Relaxed structures from a DFT study of HBr adsorbed on GaN(10-10), with one NH2 on each top Ga and one H on each top N

They can include metastable forms and reference structures, such as a clean host or a free molecule. Learned potentials proposed many of the starting structures, and made any amorphous part.

A slab (BrGa48H37N60), relaxed in r2SCAN+rVV10 with the first 72 atoms held:
146
Lattice="10.8451 0 0 -4.9375 9.0948 0 0 0 31" pbc="T T F"
H 2.153 0.94 5
H 4.947 2.454 5.001
H 7.739 3.969 5
H -0.313 5.485 5.001
H 2.476 7.003 5
H 5.271 8.517 5.001
H 4.32 0.944 5.148
H 7.113 2.458 5.148
H -0.94 3.975 5.149
H 1.854 5.49 5.149
H 4.644 7.007 5.148
H -3.407 8.523 5.148
N 1.445 0.383 5.471
N 4.237 1.899 5.471
N 7.03 3.414 5.471
N -1.023 4.93 5.472
N 1.769 6.446 5.472
N 4.561 7.962 5.471
H 8.385 1.216 6.479
H 0.332 2.733 6.479
H 3.125 4.248 6.479
H 5.918 5.764 6.479
H -2.135 7.279 6.479
H 0.656 8.796 6.479
Ga 1.394 0.711 7.309
Ga 4.186 2.227 7.309
Ga 6.979 3.743 7.309
Ga -1.074 5.258 7.309
Ga 1.718 6.775 7.31
Ga 4.51 8.29 7.309
N 8.537 0.934 7.448
N 0.484 2.45 7.448
N 3.276 3.966 7.448
N 6.068 5.481 7.448
N -1.985 6.997 7.448
N 0.807 8.513 7.448
Ga 6.809 0.778 8.312
N 3.084 0.95 8.274
Ga -1.244 2.294 8.312
N 5.876 2.466 8.274
Ga 1.548 3.81 8.312
N 8.668 3.982 8.274
Ga 4.341 5.326 8.312
N 0.615 5.498 8.275
Ga -3.712 6.841 8.312
N 3.407 7.013 8.274
Ga -0.92 8.357 8.312
N 6.199 8.529 8.274
N 7.122 0.198 10.128
Ga 2.789 1.514 10.105
N -0.93 1.714 10.127
Ga 5.582 3.03 10.106
N 1.862 3.23 10.127
Ga 8.374 4.546 10.106
N 4.654 4.745 10.127
Ga 0.321 6.062 10.106
N -3.399 6.261 10.127
Ga 3.113 7.577 10.106
N -0.607 7.777 10.128
Ga 5.905 9.093 10.105
Ga 5.421 0.001 11.048
N 1.697 0.198 11.031
Ga 8.213 1.517 11.047
N 4.489 1.714 11.031
Ga 0.16 3.033 11.048
N 7.282 3.229 11.032
Ga 2.952 4.549 11.048
N -0.771 4.745 11.031
Ga 5.745 6.064 11.048
N 2.021 6.261 11.031
Ga -2.309 7.58 11.048
N 4.813 7.777 11.031
Ga 1.396 0.758 12.867
N 8.517 0.955 12.876
Ga 4.187 2.275 12.865
N 0.465 2.47 12.881
Ga 6.974 3.79 12.864
N 3.256 3.986 12.879
Ga -1.074 5.306 12.86
N 6.045 5.502 12.876
Ga 1.721 6.822 12.862
N -2.005 7.019 12.875
Ga 4.511 8.339 12.862
N 0.789 8.535 12.876
Ga 6.814 0.762 13.798
N 3.095 0.959 13.79
Ga 9.607 2.268 13.794
N 5.883 2.474 13.792
Ga 1.564 3.783 13.802
N 8.681 3.982 13.777
Ga 4.347 5.303 13.806
N 0.631 5.495 13.774
Ga 7.136 6.824 13.794
N 3.423 7.021 13.781
Ga -0.913 8.34 13.796
N 6.207 8.539 13.792
Ga -0.003 0.011 15.619
N 7.125 0.207 15.622
Ga 2.8 1.507 15.625
N 9.907 1.712 15.64
Ga 5.562 3.05 15.618
Ga 8.355 4.572 15.586
N 4.631 4.739 15.634
Ga 0.315 6.094 15.582
N 7.43 6.257 15.611
Ga 3.103 7.603 15.597
N -0.611 7.779 15.614
N 1.866 3.212 15.652
N 1.717 0.15 16.478
N 4.521 1.677 16.497
Ga 0.16 3.033 16.514
N 7.293 3.224 16.474
N -0.757 4.729 16.458
N 2.029 6.251 16.451
N 4.826 7.751 16.487
Ga 8.196 1.505 16.581
Ga 2.947 4.542 16.616
Ga 5.759 6.013 16.595
Ga -2.287 7.517 16.585
Ga 0.507 9.038 16.602
H 7.095 3.619 17.404
H -0.933 5.139 17.386
H 1.846 6.649 17.383
H 1.672 0.42 17.471
H 4.314 1.914 17.473
H 4.671 8.044 17.452
N 6.076 5.348 18.322
N -1.914 6.786 18.278
N 0.937 8.32 18.289
N 8.535 1.148 18.415
N 0.197 2.57 18.444
N 3.195 4.244 18.431
H -2.625 6.108 18.54
H -0.635 1.957 18.628
H 5.214 4.889 18.634
H 0.167 7.723 18.588
H 8.232 0.218 18.692
H 1.05 2.077 18.782
H 3.116 3.313 18.834
H 7.991 1.773 19.005
H 0.115 3.403 19.02
H 6.281 6.061 19.014
H -1.921 7.504 19.001
H 0.982 9.039 19.006
H 2.739 4.903 19.051
Br 2.855 0.981 19.538

A slab (BrGa48H37N60), relaxed in r2SCAN+rVV10 with the first 72 atoms held:
146
Lattice="10.8451 0 0 -4.9375 9.0948 0 0 0 31" pbc="T T F"
H 2.153 0.94 5
H 4.947 2.454 5.001
H 7.739 3.969 5
H -0.313 5.485 5.001
H 2.476 7.003 5
H 5.271 8.517 5.001
H 4.32 0.944 5.148
H 7.113 2.458 5.148
H -0.94 3.975 5.149
H 1.854 5.49 5.149
H 4.644 7.007 5.148
H -3.407 8.523 5.148
N 1.445 0.383 5.471
N 4.237 1.899 5.471
N 7.03 3.414 5.471
N -1.023 4.93 5.472
N 1.769 6.446 5.472
N 4.561 7.962 5.471
H 8.385 1.216 6.479
H 0.332 2.733 6.479
H 3.125 4.248 6.479
H 5.918 5.764 6.479
H -2.135 7.279 6.479
H 0.656 8.796 6.479
Ga 1.394 0.711 7.309
Ga 4.186 2.227 7.309
Ga 6.979 3.743 7.309
Ga -1.074 5.258 7.309
Ga 1.718 6.775 7.31
Ga 4.51 8.29 7.309
N 8.537 0.934 7.448
N 0.484 2.45 7.448
N 3.276 3.966 7.448
N 6.068 5.481 7.448
N -1.985 6.997 7.448
N 0.807 8.513 7.448
Ga 6.809 0.778 8.312
N 3.084 0.95 8.274
Ga -1.244 2.294 8.312
N 5.876 2.466 8.274
Ga 1.548 3.81 8.312
N 8.668 3.982 8.274
Ga 4.341 5.326 8.312
N 0.615 5.498 8.275
Ga -3.712 6.841 8.312
N 3.407 7.013 8.274
Ga -0.92 8.357 8.312
N 6.199 8.529 8.274
N 7.122 0.198 10.128
Ga 2.789 1.514 10.105
N -0.93 1.714 10.127
Ga 5.582 3.03 10.106
N 1.862 3.23 10.127
Ga 8.374 4.546 10.106
N 4.654 4.745 10.127
Ga 0.321 6.062 10.106
N -3.399 6.261 10.127
Ga 3.113 7.577 10.106
N -0.607 7.777 10.128
Ga 5.905 9.093 10.105
Ga 5.421 0.001 11.048
N 1.697 0.198 11.031
Ga 8.213 1.517 11.047
N 4.489 1.714 11.031
Ga 0.16 3.033 11.048
N 7.282 3.229 11.032
Ga 2.952 4.549 11.048
N -0.771 4.745 11.031
Ga 5.745 6.064 11.048
N 2.021 6.261 11.031
Ga -2.309 7.58 11.048
N 4.813 7.777 11.031
Ga 1.395 0.759 12.866
N 8.516 0.954 12.878
Ga 4.185 2.273 12.863
N 0.464 2.47 12.883
Ga 6.975 3.789 12.861
N 3.254 3.986 12.88
Ga -1.072 5.307 12.86
N 6.044 5.501 12.875
Ga 1.722 6.824 12.864
N -2.003 7.02 12.874
Ga 4.508 8.338 12.865
N 0.79 8.536 12.877
Ga 6.817 0.757 13.805
N 3.093 0.96 13.794
Ga 9.607 2.264 13.799
N 5.884 2.468 13.779
Ga 1.56 3.786 13.801
N -2.161 3.979 13.769
Ga 4.344 5.31 13.802
N 0.633 5.498 13.777
Ga 7.136 6.826 13.79
N 3.419 7.025 13.791
Ga -0.912 8.341 13.797
N 6.207 8.54 13.786
N 7.13 0.206 15.639
Ga 2.794 1.511 15.626
Ga 5.559 3.052 15.593
Ga 8.35 4.578 15.572
N 4.629 4.74 15.624
Ga 0.322 6.1 15.588
N 7.431 6.262 15.604
Ga 3.11 7.597 15.622
N -0.605 7.786 15.616
Ga -4.934 9.089 15.619
N 9.912 1.7 15.651
N 1.855 3.212 15.653
N 7.28 3.23 16.439
N -0.766 4.74 16.442
N 1.731 0.153 16.482
N 4.519 1.682 16.494
Ga 0.144 3.042 16.507
N 2.038 6.229 16.476
N 4.833 7.743 16.486
Ga 8.199 1.52 16.59
Ga 2.957 4.523 16.603
Ga 5.76 6.012 16.591
Ga -2.285 7.513 16.586
Ga 0.508 9.046 16.603
H 4.359 2.051 17.436
H 7.119 3.615 17.378
H -0.941 5.136 17.376
H 1.82 6.645 17.397
H 1.516 0.338 17.472
H 4.754 8.034 17.467
N 3.278 3.884 18.349
N 6.109 5.339 18.307
N -1.892 6.782 18.279
N 0.898 8.297 18.273
N 8.464 1.458 18.453
N 0.093 2.723 18.463
H -2.633 6.112 18.494
H -0.925 2.467 18.636
H 5.385 4.686 18.598
H 2.661 3.144 18.662
H 0.113 7.822 18.707
H 0.57 1.889 18.849
H 8.892 0.643 18.889
H 7.646 1.715 18.994
H 0.35 3.539 19.011
H 6.147 6.077 19.007
H -2.012 7.483 19.007
H 1.343 8.894 18.958
H 3.273 4.589 19.078
Br -4.525 8.772 19.543

A slab (BrGa48H37N60), relaxed in r2SCAN+rVV10 with the first 72 atoms held:
146
Lattice="10.8451 0 0 -4.9375 9.0948 0 0 0 31" pbc="T T F"
H 2.153 0.94 5
H 4.947 2.454 5.001
H 7.739 3.969 5
H -0.313 5.485 5.001
H 2.476 7.003 5
H 5.271 8.517 5.001
H 4.32 0.944 5.148
H 7.113 2.458 5.148
H -0.94 3.975 5.149
H 1.854 5.49 5.149
H 4.644 7.007 5.148
H -3.407 8.523 5.148
N 1.445 0.383 5.471
N 4.237 1.899 5.471
N 7.03 3.414 5.471
N -1.023 4.93 5.472
N 1.769 6.446 5.472
N 4.561 7.962 5.471
H 8.385 1.216 6.479
H 0.332 2.733 6.479
H 3.125 4.248 6.479
H 5.918 5.764 6.479
H -2.135 7.279 6.479
H 0.656 8.796 6.479
Ga 1.394 0.711 7.309
Ga 4.186 2.227 7.309
Ga 6.979 3.743 7.309
Ga -1.074 5.258 7.309
Ga 1.718 6.775 7.31
Ga 4.51 8.29 7.309
N 8.537 0.934 7.448
N 0.484 2.45 7.448
N 3.276 3.966 7.448
N 6.068 5.481 7.448
N -1.985 6.997 7.448
N 0.807 8.513 7.448
Ga 6.809 0.778 8.312
N 3.084 0.95 8.274
Ga -1.244 2.294 8.312
N 5.876 2.466 8.274
Ga 1.548 3.81 8.312
N 8.668 3.982 8.274
Ga 4.341 5.326 8.312
N 0.615 5.498 8.275
Ga -3.712 6.841 8.312
N 3.407 7.013 8.274
Ga -0.92 8.357 8.312
N 6.199 8.529 8.274
N 7.122 0.198 10.128
Ga 2.789 1.514 10.105
N -0.93 1.714 10.127
Ga 5.582 3.03 10.106
N 1.862 3.23 10.127
Ga 8.374 4.546 10.106
N 4.654 4.745 10.127
Ga 0.321 6.062 10.106
N -3.399 6.261 10.127
Ga 3.113 7.577 10.106
N -0.607 7.777 10.128
Ga 5.905 9.093 10.105
Ga 5.421 0.001 11.048
N 1.697 0.198 11.031
Ga 8.213 1.517 11.047
N 4.489 1.714 11.031
Ga 0.16 3.033 11.048
N 7.282 3.229 11.032
Ga 2.952 4.549 11.048
N -0.771 4.745 11.031
Ga 5.745 6.064 11.048
N 2.021 6.261 11.031
Ga -2.309 7.58 11.048
N 4.813 7.777 11.031
Ga 1.398 0.759 12.861
N 8.517 0.956 12.874
Ga 4.187 2.275 12.862
N 0.466 2.471 12.876
Ga 6.98 3.789 12.867
N 3.256 3.987 12.876
Ga -1.074 5.306 12.865
N 6.05 5.501 12.881
Ga 1.713 6.821 12.864
N -2.005 7.017 12.879
Ga 4.51 8.338 12.86
N 0.784 8.534 12.876
Ga 6.813 0.76 13.794
N 3.1 0.957 13.781
Ga -1.237 2.277 13.796
N 5.884 2.476 13.792
Ga 1.553 3.793 13.798
N -2.166 3.991 13.79
Ga 4.346 5.3 13.794
N 0.622 5.505 13.792
Ga -3.697 6.815 13.802
N 3.421 7.013 13.776
Ga -0.914 8.335 13.806
N -4.63 8.526 13.774
Ga -0.008 0.03 15.582
N 7.107 0.194 15.611
Ga 2.78 1.539 15.597
N 9.911 1.715 15.614
Ga 5.581 3.042 15.619
N 1.864 3.239 15.622
Ga -2.461 4.538 15.625
N 4.646 4.743 15.64
Ga 0.301 6.081 15.617
Ga 3.094 7.603 15.585
N -0.63 7.77 15.634
N 7.45 6.243 15.652
N 1.706 0.187 16.452
N 4.503 1.687 16.487
N 7.301 3.181 16.478
N -0.74 4.708 16.497
Ga 5.744 6.064 16.515
N 2.032 6.256 16.474
N 4.827 7.76 16.458
Ga 8.235 1.454 16.586
Ga 0.184 2.975 16.602
Ga 2.936 4.537 16.581
Ga -2.314 7.573 16.615
Ga 0.498 9.043 16.595
H 1.522 0.584 17.384
H 1.834 6.651 17.404
H 4.651 8.171 17.386
H 4.348 1.98 17.452
H 7.256 3.451 17.471
H -0.946 4.945 17.473
N 8.607 0.721 18.278
N 0.615 2.26 18.29
N 0.815 8.379 18.321
N 3.276 4.181 18.415
N 5.781 5.599 18.443
N -2.066 7.272 18.431
H 7.897 0.041 18.54
H -0.16 1.672 18.595
H 4.949 4.987 18.627
H -0.047 7.92 18.634
H 2.979 3.248 18.692
H 6.634 5.105 18.781
H -2.147 6.341 18.832
H 8.6 1.438 19.002
H 0.675 2.98 19.004
H 2.728 4.802 19.006
H 5.701 6.432 19.021
H 1.019 9.093 19.014
H -2.521 7.931 19.051
Br 8.436 4.011 19.538

A slab (BrGa48H37N60), relaxed in r2SCAN+rVV10 with the first 72 atoms held:
146
Lattice="10.8451 0 0 -4.9375 9.0948 0 0 0 31" pbc="T T F"
H 2.153 0.94 5
H 4.947 2.454 5.001
H 7.739 3.969 5
H -0.313 5.485 5.001
H 2.476 7.003 5
H 5.271 8.517 5.001
H 4.32 0.944 5.148
H 7.113 2.458 5.148
H -0.94 3.975 5.149
H 1.854 5.49 5.149
H 4.644 7.007 5.148
H -3.407 8.523 5.148
N 1.445 0.383 5.471
N 4.237 1.899 5.471
N 7.03 3.414 5.471
N -1.023 4.93 5.472
N 1.769 6.446 5.472
N 4.561 7.962 5.471
H 8.385 1.216 6.479
H 0.332 2.733 6.479
H 3.125 4.248 6.479
H 5.918 5.764 6.479
H -2.135 7.279 6.479
H 0.656 8.796 6.479
Ga 1.394 0.711 7.309
Ga 4.186 2.227 7.309
Ga 6.979 3.743 7.309
Ga -1.074 5.258 7.309
Ga 1.718 6.775 7.31
Ga 4.51 8.29 7.309
N 8.537 0.934 7.448
N 0.484 2.45 7.448
N 3.276 3.966 7.448
N 6.068 5.481 7.448
N -1.985 6.997 7.448
N 0.807 8.513 7.448
Ga 6.809 0.778 8.312
N 3.084 0.95 8.274
Ga -1.244 2.294 8.312
N 5.876 2.466 8.274
Ga 1.548 3.81 8.312
N 8.668 3.982 8.274
Ga 4.341 5.326 8.312
N 0.615 5.498 8.275
Ga -3.712 6.841 8.312
N 3.407 7.013 8.274
Ga -0.92 8.357 8.312
N 6.199 8.529 8.274
N 7.122 0.198 10.128
Ga 2.789 1.514 10.105
N -0.93 1.714 10.127
Ga 5.582 3.03 10.106
N 1.862 3.23 10.127
Ga 8.374 4.546 10.106
N 4.654 4.745 10.127
Ga 0.321 6.062 10.106
N -3.399 6.261 10.127
Ga 3.113 7.577 10.106
N -0.607 7.777 10.128
Ga 5.905 9.093 10.105
Ga 5.421 0.001 11.048
N 1.697 0.198 11.031
Ga 8.213 1.517 11.047
N 4.489 1.714 11.031
Ga 0.16 3.033 11.048
N 7.282 3.229 11.032
Ga 2.952 4.549 11.048
N -0.771 4.745 11.031
Ga 5.745 6.064 11.048
N 2.021 6.261 11.031
Ga -2.309 7.58 11.048
N 4.813 7.777 11.031
Ga 1.395 0.759 12.863
N 8.516 0.954 12.875
Ga 4.187 2.275 12.863
N 0.464 2.471 12.876
Ga 6.979 3.791 12.863
N 3.256 3.987 12.876
Ga -1.074 5.307 12.864
N 6.048 5.502 12.877
Ga 1.718 6.823 12.864
N -2.005 7.018 12.877
Ga 4.51 8.338 12.863
N 0.787 8.534 12.877
Ga 6.817 0.757 13.798
N 3.097 0.955 13.783
Ga 9.608 2.272 13.796
N 5.889 2.472 13.785
Ga 1.555 3.789 13.798
N -2.164 3.987 13.785
Ga 4.347 5.304 13.799
N 0.627 5.504 13.787
Ga 7.14 6.819 13.799
N 3.419 7.019 13.786
Ga -0.913 8.335 13.799
N -4.633 8.534 13.783
Ga -0.009 0.017 15.601
N 7.112 0.196 15.625
Ga 2.782 1.535 15.6
N 9.903 1.709 15.621
Ga 5.575 3.052 15.603
N 1.852 3.227 15.624
Ga -2.477 4.564 15.604
N 4.643 4.744 15.627
Ga 0.316 6.079 15.607
N 7.437 6.257 15.628
Ga 3.105 7.597 15.605
N -0.615 7.772 15.629
N 1.718 0.173 16.479
N 4.507 1.694 16.479
N 7.301 3.205 16.483
N -0.75 4.716 16.484
N 2.041 6.238 16.487
N 4.833 7.754 16.482
Ga 8.22 1.478 16.587
Ga 0.168 2.987 16.586
Ga 2.957 4.509 16.59
Ga 5.748 6.027 16.589
Ga -2.302 7.543 16.585
Ga 0.488 9.064 16.585
H 1.54 0.548 17.417
H 4.327 2.06 17.419
H 7.125 3.573 17.424
H -0.926 5.072 17.428
H 1.862 6.601 17.429
H 4.653 8.128 17.42
N 8.535 0.821 18.328
N 0.487 2.308 18.317
N 3.265 3.858 18.335
N 6.056 5.379 18.335
N -2.013 6.909 18.346
N 0.802 8.437 18.334
H -0.222 1.613 18.549
H 7.81 0.153 18.587
H 2.542 3.183 18.582
H 5.35 4.686 18.58
H -2.737 6.232 18.588
H 0.098 7.753 18.6
H 5.715 0.062 19.049
H 8.539 1.534 19.049
H 0.422 3.022 19.036
H 3.23 4.581 19.047
H -2.064 7.64 19.049
H 6.013 6.092 19.057
Br -0.165 5.418 20.346
H 0.638 4.744 21.316

A slab (BrGa48H37N60), relaxed in r2SCAN+rVV10 with the first 72 atoms held:
146
Lattice="10.8451 0 0 -4.9375 9.0948 0 0 0 31" pbc="T T F"
H 2.153 0.94 5
H 4.947 2.454 5.001
H 7.739 3.969 5
H -0.313 5.485 5.001
H 2.476 7.003 5
H 5.271 8.517 5.001
H 4.32 0.944 5.148
H 7.113 2.458 5.148
H -0.94 3.975 5.149
H 1.854 5.49 5.149
H 4.644 7.007 5.148
H -3.407 8.523 5.148
N 1.445 0.383 5.471
N 4.237 1.899 5.471
N 7.03 3.414 5.471
N -1.023 4.93 5.472
N 1.769 6.446 5.472
N 4.561 7.962 5.471
H 8.385 1.216 6.479
H 0.332 2.733 6.479
H 3.125 4.248 6.479
H 5.918 5.764 6.479
H -2.135 7.279 6.479
H 0.656 8.796 6.479
Ga 1.394 0.711 7.309
Ga 4.186 2.227 7.309
Ga 6.979 3.743 7.309
Ga -1.074 5.258 7.309
Ga 1.718 6.775 7.31
Ga 4.51 8.29 7.309
N 8.537 0.934 7.448
N 0.484 2.45 7.448
N 3.276 3.966 7.448
N 6.068 5.481 7.448
N -1.985 6.997 7.448
N 0.807 8.513 7.448
Ga 6.809 0.778 8.312
N 3.084 0.95 8.274
Ga -1.244 2.294 8.312
N 5.876 2.466 8.274
Ga 1.548 3.81 8.312
N 8.668 3.982 8.274
Ga 4.341 5.326 8.312
N 0.615 5.498 8.275
Ga -3.712 6.841 8.312
N 3.407 7.013 8.274
Ga -0.92 8.357 8.312
N 6.199 8.529 8.274
N 7.122 0.198 10.128
Ga 2.789 1.514 10.105
N -0.93 1.714 10.127
Ga 5.582 3.03 10.106
N 1.862 3.23 10.127
Ga 8.374 4.546 10.106
N 4.654 4.745 10.127
Ga 0.321 6.062 10.106
N -3.399 6.261 10.127
Ga 3.113 7.577 10.106
N -0.607 7.777 10.128
Ga 5.905 9.093 10.105
Ga 5.421 0.001 11.048
N 1.697 0.198 11.031
Ga 8.213 1.517 11.047
N 4.489 1.714 11.031
Ga 0.16 3.033 11.048
N 7.282 3.229 11.032
Ga 2.952 4.549 11.048
N -0.771 4.745 11.031
Ga 5.745 6.064 11.048
N 2.021 6.261 11.031
Ga -2.309 7.58 11.048
N 4.813 7.777 11.031
Ga 1.395 0.759 12.864
N 8.516 0.955 12.877
Ga 4.186 2.275 12.864
N 0.464 2.471 12.877
Ga 6.979 3.79 12.864
N 3.255 3.987 12.877
Ga -1.074 5.306 12.863
N 6.048 5.502 12.875
Ga 1.718 6.823 12.863
N -2.005 7.018 12.876
Ga 4.51 8.339 12.863
N 0.787 8.534 12.877
Ga 6.816 0.757 13.799
N 3.096 0.956 13.787
Ga 9.608 2.272 13.799
N 5.887 2.472 13.787
Ga 1.556 3.787 13.8
N -2.164 3.986 13.784
Ga 4.348 5.305 13.798
N 0.628 5.502 13.784
Ga 7.139 6.82 13.797
N 3.42 7.02 13.785
Ga -0.914 8.336 13.798
N -4.633 8.535 13.786
Ga -0.008 0.017 15.605
N 7.112 0.197 15.628
Ga 2.785 1.532 15.608
N 9.906 1.71 15.629
Ga 5.574 3.05 15.606
N 1.853 3.225 15.63
Ga -2.478 4.565 15.602
N 4.644 4.744 15.626
Ga 0.314 6.083 15.601
N 7.435 6.257 15.622
Ga 3.107 7.6 15.603
N -0.617 7.775 15.624
N 1.718 0.17 16.485
N 4.509 1.691 16.488
N 7.301 3.207 16.483
N -0.751 4.721 16.479
N 2.038 6.242 16.479
N 4.832 7.753 16.484
Ga 8.217 1.481 16.59
Ga 0.167 2.996 16.586
Ga 2.957 4.517 16.586
Ga 5.751 6.026 16.588
Ga -2.301 7.535 16.588
Ga 0.488 9.057 16.591
H 1.543 0.526 17.43
H 4.331 2.053 17.43
H 7.121 3.58 17.421
H -0.928 5.095 17.418
H 1.859 6.608 17.42
H 4.656 8.12 17.425
N 8.525 0.835 18.336
N 0.454 2.363 18.347
N 3.27 3.893 18.335
N 6.065 5.368 18.328
N -1.983 6.857 18.319
N 0.795 8.406 18.335
H -2.69 6.16 18.549
H 7.819 0.142 18.583
H -0.27 1.686 18.587
H 2.566 3.209 18.602
H 5.34 4.7 18.588
H 0.072 7.732 18.582
H 5.697 0.034 19.047
H 0.401 3.094 19.049
H 3.246 4.615 19.048
H -2.05 7.569 19.039
H 8.482 1.549 19.056
H 6.071 6.081 19.05
Br 2.323 0.884 20.346
H 3.143 0.224 21.311

A slab (BrGa48H37N60), relaxed in r2SCAN+rVV10 with the first 72 atoms held:
146
Lattice="10.8451 0 0 -4.9375 9.0948 0 0 0 31" pbc="T T F"
H 2.153 0.94 5
H 4.947 2.454 5.001
H 7.739 3.969 5
H -0.313 5.485 5.001
H 2.476 7.003 5
H 5.271 8.517 5.001
H 4.32 0.944 5.148
H 7.113 2.458 5.148
H -0.94 3.975 5.149
H 1.854 5.49 5.149
H 4.644 7.007 5.148
H -3.407 8.523 5.148
N 1.445 0.383 5.471
N 4.237 1.899 5.471
N 7.03 3.414 5.471
N -1.023 4.93 5.472
N 1.769 6.446 5.472
N 4.561 7.962 5.471
H 8.385 1.216 6.479
H 0.332 2.733 6.479
H 3.125 4.248 6.479
H 5.918 5.764 6.479
H -2.135 7.279 6.479
H 0.656 8.796 6.479
Ga 1.394 0.711 7.309
Ga 4.186 2.227 7.309
Ga 6.979 3.743 7.309
Ga -1.074 5.258 7.309
Ga 1.718 6.775 7.31
Ga 4.51 8.29 7.309
N 8.537 0.934 7.448
N 0.484 2.45 7.448
N 3.276 3.966 7.448
N 6.068 5.481 7.448
N -1.985 6.997 7.448
N 0.807 8.513 7.448
Ga 6.809 0.778 8.312
N 3.084 0.95 8.274
Ga -1.244 2.294 8.312
N 5.876 2.466 8.274
Ga 1.548 3.81 8.312
N 8.668 3.982 8.274
Ga 4.341 5.326 8.312
N 0.615 5.498 8.275
Ga -3.712 6.841 8.312
N 3.407 7.013 8.274
Ga -0.92 8.357 8.312
N 6.199 8.529 8.274
N 7.122 0.198 10.128
Ga 2.789 1.514 10.105
N -0.93 1.714 10.127
Ga 5.582 3.03 10.106
N 1.862 3.23 10.127
Ga 8.374 4.546 10.106
N 4.654 4.745 10.127
Ga 0.321 6.062 10.106
N -3.399 6.261 10.127
Ga 3.113 7.577 10.106
N -0.607 7.777 10.128
Ga 5.905 9.093 10.105
Ga 5.421 0.001 11.048
N 1.697 0.198 11.031
Ga 8.213 1.517 11.047
N 4.489 1.714 11.031
Ga 0.16 3.033 11.048
N 7.282 3.229 11.032
Ga 2.952 4.549 11.048
N -0.771 4.745 11.031
Ga 5.745 6.064 11.048
N 2.021 6.261 11.031
Ga -2.309 7.58 11.048
N 4.813 7.777 11.031
Ga 1.394 0.759 12.863
N 8.516 0.955 12.876
Ga 4.187 2.275 12.863
N 0.463 2.47 12.875
Ga 6.979 3.791 12.864
N 3.256 3.986 12.876
Ga -1.074 5.307 12.863
N 6.048 5.502 12.876
Ga 1.719 6.823 12.864
N -2.005 7.018 12.877
Ga 4.51 8.339 12.864
N 0.787 8.534 12.877
Ga 6.817 0.755 13.8
N 3.097 0.955 13.784
Ga 9.609 2.273 13.798
N 5.889 2.47 13.784
Ga 1.555 3.788 13.797
N -2.164 3.988 13.785
Ga 4.348 5.304 13.798
N 0.628 5.503 13.786
Ga 7.139 6.82 13.8
N 3.42 7.019 13.787
Ga -0.913 8.335 13.8
N -4.634 8.535 13.786
Ga -0.01 0.018 15.606
N 7.115 0.193 15.63
Ga 2.783 1.533 15.601
N 9.905 1.712 15.625
Ga 5.575 3.051 15.601
N 1.851 3.224 15.622
Ga -2.477 4.568 15.603
N 4.644 4.743 15.624
Ga 0.315 6.08 15.605
N 7.436 6.26 15.627
Ga 3.109 7.595 15.608
N -0.615 7.773 15.629
N 1.717 0.175 16.482
N 4.511 1.689 16.479
N 7.299 3.21 16.478
N -0.751 4.721 16.484
N 2.042 6.232 16.485
N 4.833 7.754 16.488
Ga 8.218 1.486 16.585
Ga 0.168 2.994 16.588
Ga 2.961 4.503 16.587
Ga 5.75 6.025 16.59
Ga -2.304 7.543 16.59
Ga 0.491 9.059 16.587
H 1.537 0.549 17.421
H 4.333 2.064 17.418
H 7.121 3.576 17.42
H -0.928 5.088 17.425
H 1.867 6.589 17.429
H 4.655 8.116 17.43
N 8.532 0.864 18.335
N 0.482 2.335 18.328
N 3.279 3.823 18.318
N 6.058 5.374 18.335
N -1.997 6.896 18.336
N 0.781 8.423 18.347
H 2.571 3.127 18.548
H 7.83 0.178 18.602
H -0.243 1.668 18.586
H 5.335 4.698 18.582
H -2.702 6.204 18.581
H 0.057 7.747 18.588
H 8.507 1.585 19.047
H 0.488 3.048 19.05
H 3.214 4.535 19.038
H 6.019 6.097 19.047
H 5.667 0.059 19.051
H -2.04 7.61 19.057
Br 2.685 6.946 20.33
H 3.525 6.286 21.278
